Computed values

A free-standing 2.94 nm thick (11-20) film of TaN (space group P-6m2) (20 atomic layers, 300 K, current along [0001], by projection on atomic spheres) was studied in DFT-r2SCAN (remark: magnetic here, unlike the bulk, perhaps spuriously), where its G_surf/G_total (ballistic, surface states having over 75% of their weight within 5 Å of the surface) equals 84 %.

Within DFT-r2SCAN, a free-standing (110) slab, 3.1 nm thick, of ScAl (space group #221) (13 atomic layers, 300 K, current along [001], by projection on atomic spheres) is found to have a G_surf/G_total (ballistic, surface states having over 75% of their weight within 5 Å of the surface) of 32 %.